When IrCaBa<sub>2</sub>O<sub>6</sub> (Fm-3m) is calculated with hybrid DFT (HSE06), the electronic permittivity is 4.88, the refractive index is 2.21, the birefringence is 0.000, the reflectance below the gap is 0.142 and the electronic polarisability is 19.7 Å³ per formula unit.

When PdNi<sub>6</sub>O<sub>8</sub> (Fm-3m) is calculated with r²SCAN+U and HSE06, the electronic permittivity is 5.20, the ionic permittivity is 5.39, the refractive index is 2.28, the birefringence is 0.000, the reflectance below the gap is 0.152 and the electronic polarisability is 20.6 Å³ per formula unit.